Computed values

[LDA] Ge7Si (R3m), As substituting for Ge (site 3 of 7), 1 in 28 (remark: doubtful: it includes the strain energy of another functional's geometry): substitution energy = 0.49 eV
[rVV10] N3TaW2 (P-6m2), N-site F (next to 6 W), 1 in 12 (remark: doubtful: it includes the strain energy of another functional's geometry): substitution energy = 0.83 eV
[MACE-MPA-0+D3(BJ) (machine-learned potential)] 2H-WSe2 (P63/mmc), As substituting for Se, 1 in 16: substitution energy = 1.07 eV
[MACE-MPA-0 (machine-learned potential)] ordered Ge1.5Si1.5N4 (R-3m), N-site C (next to 3 Ge and 1 Si), 1 in 16: substitution energy = 2.71 eV
[PET-MAD-S 1.6+D3(BJ) (machine-learned potential)] InP, In-site Ga, 1 in 16: substitution energy = -0.18 eV
[SevenNet-0 (machine-learned potential)] ordered Ba0.5Sr0.5Si2 (P2/m), Si-site Ge (site 1 of 2), 1 in 16: substitution energy = -0.12 eV
[r2SCAN] Zn2SSe (P3m1), In substituting for Zn (next to 1 S and 3 Se), 1 in 18 (remark: doubtful): substitution energy = 1.91 eV
[PET-OMat-S+D3(BJ) (machine-learned potential)] AsB2Sb (R3m), Sb-site Si, 1 in 7: substitution energy = -0.86 eV
[PET-OMat-S (machine-learned potential)] cubic Laves phase Ni2Zr, Ni-site Co, 1 in 16: substitution energy = 0.11 eV
[PET-OMAD-S (machine-learned potential)] ordered Si0.5Ge0.375Sn0.125 (R3m), Sn-site Ga, 1 in 4: substitution energy = -0.29 eV
[LDA] ordered CdSe0.5Te0.5 (P3m1), Se-site Cl, 1 in 9 (remark: doubtful): substitution energy = 0.13 eV
[PET-OMat-S (machine-learned potential)] KPt2Se3 (R-3m), Au substituting for Pt (6-fold site), 1 in 8: substitution energy = 1.41 eV
[PET-OMAD-S (machine-learned potential)] Mo3Ta3W (R3m), Ta-site Sc (site 3 of 3), under -2.25% of biaxial strain in the (0001) plane, 1 in 12: substitution energy = 0.74 eV
[SevenNet-l3i5 (machine-learned potential)] ordered Ga0.5Al1.5O3 (Cm), O-site P (site 1 of 6), 1 in 18: substitution energy = 5.68 eV
[r2SCAN] PbTa3 (Pm-3n), Ta-site Nb, 1 in 24: substitution energy = -0.26 eV
[SCAN] maslovite (BiPtTe), Te-site Se, 1 in 8 (remark: doubtful: it includes the strain energy of another functional's geometry): substitution energy = 0.18 eV
[SevenNet-0+D3(BJ) (machine-learned potential)] TiSn2S3Se3 (P3m1), Bi substituting for Sn (site 2 of 2), 1 in 8: substitution energy = 0.99 eV
[PBEsol] rhombohedral Br3CsGe, Ge-site In, 1 in 7: substitution energy = -0.11 eV
[PBEsol] HfZr2TiO8 (I-4), La substituting for Zr (4-fold site), 1 in 8 (remark: doubtful): substitution energy = 2.89 eV
[PBEsol] TiO2-II (Pbcn), Bi substituting for Ti, 1 in 8: substitution energy = 7.08 eV
[PBE] ordered Ta0.875Nb0.125 (Im-3m), Ta-site Sc (next to 8 Ta), 1 in 28: substitution energy = 0.78 eV
[r2SCAN] AlGa2In3N6 (Cm), Ga-site Ge (site 1 of 2), 1 in 6: substitution energy = 1.54 eV
[PBEsol] MnTe (P-3m1), Fe substituting for Mn, under -3% of biaxial strain in the (0001) plane, 1 in 18 (remark: doubtful: it includes the strain energy of another functional's geometry): substitution energy = 0.79 eV
[PBE] ordered Ga0.5Al0.5N (Pmc2_1), Ga-site Ge, 1 in 8: substitution energy = 2.62 eV
[AM05] BaIr2P2 (I4/mmm), P-site Se, 1 in 10 (remark: doubtful: it includes the strain energy of another functional's geometry): substitution energy = 0.99 eV
[PBE] B2Mn (P6/mmm), Mn-site Ti, 1 in 8 (remark: not the ground state): substitution energy = -1.88 eV
[PBE] 15R-SZn (R3m), S-site Se (site 4 of 5), 1 in 20: substitution energy = 0.31 eV
[PBE+D3(BJ)] Al5AsIn2Sb6 (P1), Al-site Ga (site 4 of 5), 1 in 10 (remark: doubtful: it includes the strain energy of another functional's geometry): substitution energy = -0.01 eV
[optB88-vdW] rutile GeO2 (P42/mnm), Sb substituting for Ge, 1 in 8 (remark: doubtful: it includes the strain energy of another functional's geometry): substitution energy = 2.22 eV
[PBEsol] Ni2Si2Y (I4/mmm), Si-site Sb, 1 in 10: substitution energy = 0.88 eV
[PBEsol] AgMgY (P31m), Ag-site Cu (9-fold site), 1 in 9: substitution energy = 0.35 eV
[PBEsol] Mg2SnCdSe4 (P4/mmm), Ga substituting for Cd, 1 in 4: substitution energy = 0.29 eV